LaY5Ir2O14 in C2/m by r2SCAN+rVV10 (remark: doubtful: it includes the strain energy of another functional's geometry) => formation energy referenced to the Cmcm phases of La3IrO7 and Y3IrO7 -16.04 meV per atom
La2YIrO7 in Ama2 by r2SCAN+rVV10 (remark: doubtful: it includes the strain energy of another functional's geometry) => formation energy referenced to the Cmcm phases of La3IrO7 and Y3IrO7 -8.319 meV per atom
LaY2IrO7 in Cmcm by r2SCAN+rVV10 (remark: doubtful: it includes the strain energy of another functional's geometry) => formation energy referenced to the Cmcm phases of La3IrO7 and Y3IrO7 -27.08 meV per atom